Calculated properties

When the reaction RhCl3* → RhCl2* + Cl* on Rh(111) precovered with 9.9 CO per nm² (1.01 nm² cell) is calculated with rev-vdW-DF2 (remark: this method missed its lab check on clean surfaces' barriers; the clean surface's value is doubtful), the ΔETS relative to the clean surface (gas-phase reference for both) is 3.18 eV.
When the reaction HCOOH* → HCO* + OH* on Ru(10-15) precovered with 1.8 (Cp) per nm² (1.69 nm² cell) is calculated with rev-vdW-DF2 (remark: this method missed its lab check on clean surfaces' barriers; the clean surface's cell may differ in width), the ΔETS relative to the clean surface (gas-phase reference for both) is 0.11 eV.
We ran rev-vdW-DF2 on the surface step H2* + Cl* → HCl* + H* on an Ir(111) slab carrying 7.8 preadsorbed Cl atoms per nm² (1.03 nm² cell) (remark: this method missed its lab check on clean surfaces' barriers; the layer rearranges into a higher form than its reference, and a lower one may exist; the search may have missed a lower arrangement of the layer; it binds differently on the clean surface; the clean surface's value is doubtful) and found that its ΔETS relative to the clean surface (gas-phase reference for both) is 0.88 eV.